We ran DFT-PBEsol on BeZnS₂ (No. 8) and found that its volume per atom is 17 Å^3/atom.